Simulation summary

We ran r2SCAN+rVV10 on monoclinic CdPb₂BaBr₈ (P2/m) and found that its shortest Cd–Br distance is 2.76 Å, its shortest Pb–Br distance is 3.02 Å and its shortest Ba–Br distance is 3.17 Å.
When tetragonal Ni₁₅Co₄W (P4/mmm) is calculated with r2SCAN, the shortest Co–Ni distance is 2.45 Å, the nearest-neighbour spacing d(Ni–Ni) is 2.46 Å and the shortest W–Ni distance is 2.49 Å.
When tetragonal CoMg₂H₅ (I4mm) is calculated with r2SCAN, the shortest Co–H distance is 1.51 Å and the shortest Mg–H distance is 2.20 Å.
When monoclinic IrRh₅Hf₄ (C2/m) is calculated with r2SCAN, the shortest Hf–Rh distance is 2.66 Å and the shortest Hf–Ir distance is 2.73 Å.
When Tb4Zn5Ge6 (Cmc21) is calculated with r2SCAN, the shortest Zn–Ge distance is 2.43 Å, the shortest Tb–Ge distance is 2.90 Å and the shortest Tb–Zn distance is 2.92 Å.
We ran r2SCAN+rVV10 on hexagonal Bi₂FeY₆ (P6̄2m) and found that its shortest Y–Fe distance is 2.88 Å and its shortest Y–Bi distance is 3.26 Å.
When BaSrCa2Pt (P4/mmm) is calculated with r2SCAN, the shortest Ca–Pt distance is 2.89 Å, the shortest Ba–Pt distance is 3.09 Å and the shortest Ba–Sr distance is 4.09 Å.
We ran r2SCAN on orthorhombic CoSbP (Pbca) and found that its shortest Co–P distance is 2.19 Å and its shortest Sb–P distance is 2.55 Å.
We ran r2SCAN on tetragonal Zn₈Co₄Ca (I4/mmm) and found that its nearest-neighbour spacing d(Co–Co) is 2.44 Å, its shortest Co–Zn distance is 2.49 Å and its shortest Ca–Zn distance is 2.92 Å.
We ran r2SCAN on YPt7Sb2P2 (I4/mmm) and found that its shortest Pt–P distance is 2.30 Å, its shortest Pt–Sb distance is 2.69 Å and its shortest Y–Pt distance is 2.79 Å.
We ran r2SCAN on La2Ni3AgAs4 (P-4m2) and found that its shortest Ni–As distance is 2.39 Å, its shortest Ag–As distance is 2.58 Å and its shortest La–As distance is 3.19 Å.
We ran r2SCAN on orthorhombic OsCuF₇ (Imma) and found that its shortest Cu–F distance is 1.84 Å and its shortest Os–F distance is 1.86 Å.
When cubic AmLiCs₂At₆ (Fm3̄m) is calculated with r2SCAN+rVV10, the shortest Li–At distance is 2.99 Å, the shortest Am–At distance is 3.15 Å and the shortest Cs–At distance is 4.34 Å.
We ran r2SCAN on tetragonal Np₅PS₄ (I4/m) and found that its shortest Np–P distance is 2.83 Å and its shortest Np–S distance is 2.84 Å.
We ran r2SCAN+rVV10 on BaRh4Sb12 (Im-3) and found that its shortest Rh–Sb distance is 2.65 Å and its shortest Ba–Sb distance is 3.55 Å.
We ran r2SCAN+rVV10 on monoclinic Ag₂Br₄Cl (C2/m) and found that its nearest-neighbour spacing d(Br–Br) is 2.47 Å, its shortest Br–Cl distance is 2.50 Å, its shortest Ag–Br distance is 2.52 Å and its shortest Ag–Cl distance is 2.56 Å.